First-principles data

LiIn3P2Te2 (P-4m2) by LDA -> computed band gap Eg 0.76 eV
LaSn (Pm-3m, No. 221) by HSEsol+SOC (remark: doubtful: the cell is unstable against strain in DFT) -> single-crystal elastic constant C11 -39.42 GPa, single-crystal elastic constant C12 106.7 GPa, single-crystal elastic constant C44 -33.91 GPa
Zr4Pt2NiPd (P1), P1 order with 67% unlike pairs by r²SCAN -> ΔEf -0.89 eV atom⁻¹
HfV2SiC4 (P3m1, No. 156), at 8 GPa by r²SCAN -> volume per atom 11.6 Å^3/atom
Pu2C3-type yttrium sesquicarbide, +2.4% uniaxial strain along [001] by PBEsol -> volume per atom 13.6 Å^3/atom
C6H2B2Cl2Se4 (P-1, No. 2) by mBEEF (remark: doubtful: it includes the strain energy of another functional's geometry) -> ΔEf -0.17 eV atom⁻¹
elemental silver (Ag) by WC -> electronic DOS in a window of about ±0.2 eV centered on the Fermi energy 0.262 states/eV per atom, mean Fermi velocity ⟨vF⟩ 14.19 10⁵ m/s
CaTiCl6 (R-3) by PBEsol -> Hill shear modulus 12.30 GPa, VRH Young's modulus 30.27 GPa, single-crystal elastic constant C11 32.99 GPa, single-crystal elastic constant C12 5.20 GPa, single-crystal elastic constant C13 14.31 GPa
Mn3FePd2 (P4/mmm) by MACE-MPA-0 (machine-learned potential) -> B0 137 GPa
GaAl6Sb4As3 (R3m, No. 160) by BEEF-vdW -> effective mass of electrons 0.08 mₑ
SbNiF6 (R-3, No. 148), at 4.5 GPa by LDA (VWN) -> electronic DOS in a window of about ±0.2 eV centered on the Fermi energy 0.329 states/eV per atom, spin polarisation in the vicinity of the Fermi level -67.81 %, largest local spin magnetic moment μ_spin 1.427 μB
Au4Ga4Se7Te (P3m1, No. 156) by TM -> computed band gap Eg 0.00 eV
Rb2FeSe2O6 (R-3m, No. 166), on the lattice of K2FeSe2O6 by HSE06 -> computed band gap Eg 3.53 eV
HfSTe (Aem2, No. 39) by rev-vdW-DF2 -> volume per atom 26.6 Å^3/atom
C6H10O3 (P3_2, No. 145), at 8 GPa by GW (G0W0@HSE06) -> computed band gap Eg 8.10 eV
KTlZn2Bi2 (P-3m1, No. 164) by PBEsol -> ΔEf -0.07 eV atom⁻¹
cesium diuranate (Cs2U2O7) (C2/m, No. 12), +2.25% biaxial strain in the (001) plane, other dimensions held by r²SCAN -> lowest q = 0 optical phonon frequency ν_opt (minus sign if imaginary) 37.83 1/cm, average electronic part of the relative permittivity 3.650, orientationally averaged refractive index in the long-wavelength limit 1.910
MgGa6Al (P4/mmm, No. 123) by r²SCAN -> volume per atom 17.4 Å^3/atom
Tl2LiAgBr2Cl2 (Pmm2, No. 25), on the lattice of Cs2LiAgBr2Cl2 by PBEsol -> avg. NN distance rNN 2.752 angstrom, mean bond length between the Tl site and its 14 nearest neighbours 3.909 angstrom
SnAl2O4 (Cmcm, No. 63) by PBEsol (remark: without LO-TO splitting) -> highest optical phonon frequency at Γ 675 1/cm
V2CrIr9 (P4/mmm) by HSE06 -> ΔEf -0.46 eV atom⁻¹
Mg2RuH6 (Fm-3m, No. 225) by DD-RSH-CAM (remark: doubtful: the step to a band edge, which was taken from another method's bands, may not hold here) -> computed minimum direct band gap 5.347 eV
Sc6AlN7 (I4/mmm, No. 139) by PET-OMat-S (machine-learned potential) -> ΔEf -1.82 eV atom⁻¹
Pd2F5 (C2/c, No. 15) by PET-OMat-S (machine-learned potential) -> Hill shear modulus 13.85 GPa, VRH Young's modulus 37.91 GPa, Voigt-Reuss-Hill Poisson ratio ν_VRH 0.368, polycrystalline longitudinal sound velocity 3.576 km/s, isotropic aggregate VS 1.632 km/s, ΘD (elastic) 227.0 K